Computed values

[sX-LDA] Al₄As₃Na₄P (P1): computed energy band gap = 0.59 eV
[OFR2] titanium tantalum vanadium carbide (TiTaV₂C₄) (C2/m): computed energy band gap = 0.00 eV
[GGA-PBEsol] Fe-Pd-Ni compound FePd₄Ni₄ (I4/mmm), (110) in-plane biaxial strain of +3%: computed energy band gap = 0.00 eV
[PBEsol+DMFT] titanium cobalt germanide (TiCo₄Ge₃) (I4/mmm), P = 9 GPa: computed energy band gap = 0.00 eV
[HSE06] Ga2TaBiO8 (Cmmm), at 6 GPa: computed energy band gap = 1.91 eV
[optB88-vdW] TiGa7 (Fm-3m): computed energy band gap = 0.00 eV
[HSE06] As₃GaIn₇Sb₅ (P3m1): computed energy band gap = 0.00 eV
[LDA] tetragonal C₂Y, applied [100]–[001] shear of +1.8%: computed energy band gap = 0.00 eV [experimental value: unstrained C2Y (CaC2 type (C11a), body-centred tetragonal, I4/mmm): band gap 0 eV (a metal, no gap)]